Calculated properties

BeSiSb<sub>2</sub> [Amm2] / DFT-r2SCAN / formation energy 0.1 eV per atom
SrPbGeSe<sub>4</sub> [Ama2], under +3.6% shear between [100] and [010] / rMGGAC / strong-absorption onset (α = 10 μm⁻¹) 2.786 eV / optical reflectance for 589 nm light 24.00 % / refractive index at 589 nm 2.921 / imaginary part of the refractive index at 589 nm 0.000 / refractive index at 193 nm 2.050 / imaginary part of the refractive index at 193 nm 1.828
MnTiO3 [Pnma] / PBEsol+DMFT (remark: not the ground state) / long-time d-shell moment in the paramagnet (maximum over sites) 4.833 Bohr magnetons / maximum short-time (τ = 0) d-shell moment 4.850 Bohr magnetons
MoGe2 [P6222], -0.75% biaxial strain in the (0001) plane / DFT-HSE06 / calculated direct band gap 0.882 eV / strain-induced change in total energy 1.840 meV atom⁻¹ / average in-plane stress (tensile positive) -2.700 GPa
Pb<sub>5</sub>S<sub>2</sub>Se<sub>2</sub>Te [C2/m] / DFT-HSE06 / calculated direct band gap 0.794 eV
KBeP [P6<sub>3</sub>/mmc] / MACE-MPA-0 (machine-learned potential) / bulk modulus K 51 GPa
BS (boron monosulfide) [Fmm2], lattice fixed to that of BSe / r²SCAN+D3(BJ) / calculated direct band gap 2.881 eV
C16H22Br6F2N2Sn [P-1] / r²SCAN+D3(BJ) / formation energy -0.4 eV per atom